Formula, Space group, System, Theory, ¹⁷O A-tensor eigenvalue of smallest magnitude [MHz], ¹⁷O A-tensor eigenvalue of intermediate magnitude [MHz], Oxygen-17 hyperfine interaction tensor eigenvalue farthest from zero [MHz], Core spin-polarisation contribution to A_iso(¹⁷O) [MHz]
monoclinic HfO2, P21/c, "indium-for-hafnium substitution adjacent to a niobium-for-hafnium substitution (In_{Hf}–Nb_{Hf}), charge +1, spin 1/2, about C1 symmetry, nucleus: O with 3 Hf at 2.04 to 2.19 Å, 2.71 Å from the atom with the most spin", HSE06, -0.54, -1.00, -30.2, 8.22
α-Al2O3, R-3c, "gallium-for-aluminum substitution adjacent to a magnesium-for-aluminum substitution (Ga_{Al}–Mg_{Al}), charge +1, spin 1, about C1 symmetry, nucleus: O with 3 Al at 1.86 to 2.04 Å, 6.17 Å from the atom with the most spin", HSE06, 29.8, 30.0, -127, 44.1
ordered Hf0.5Zr0.5O2, Pc, "aluminum-for-zirconium substitution adjacent to a tantalum-for-hafnium substitution (Al_{Zr}–Ta_{Hf}), polar orthorhombic phase, Hf and Zr in alternate (001) planes, charge -1, spin 1/2, about C1 symmetry, nucleus: O with 2 Zr at 2.10 to 2.22 Å, 1 Ta at 2.16 Å and 1 Hf at 2.25 Å, 2.16 Å from the atom with the most spin", HSE06, 4.04, 5.87, -8.85, 2.13
monoclinic ZrO2, -, "technetium-for-zirconium substitution (Tc_{Zr}), charge +2, spin 1/2, about C1 symmetry, nucleus: O with 1 Tc at 1.81 Å and 2 Zr at 2.27 to 2.28 Å, 1.81 Å from the atom with the most spin", HSE06, 7.62, 20.4, -24.8, 2.35